First-principles data

## elemental silicon, platinum on a lattice site (PtSi), charge -1, spin 1/2, about C1 symmetry, nucleus: Pt with 4 Si at 2.31 to 2.34 Å, part of the defect and with the most spin
r2SCAN on HSE06 geometries results
remark: transition-metal guests' couplings missed their lab check; not the lowest state that a search found; the ground state is unsure; the orbital term is left out, and may be large; in a test radical the isotropic part was over 25% off the all-electron value
¹⁹⁵Pt dipolar hyperfine constant A_dip (A∥ = A_iso + 2A_dip): 252 MHz